DFT results

Hf3Te2 [I4/mmm] by DFT (r2SCAN) → formation energy -0.70 eV per atom